DFT (PBEsol) gives CrTa2B6 (P6/mmm, #191) a density of electronic states g(E) within roughly 0.4 eV on either side of the Fermi level of 0.384 states/eV per atom, an electron spin polarization in an energy window around EF of 29.97 % and a maximum spin magnetic moment on a single atom of 1.770 μ_B. HSE06 hybrid DFT predicts that Sc4SbS4 (C2/m) has a density of electronic states g(E) within roughly 0.4 eV on either side of the Fermi level of 0.261 states/eV per atom.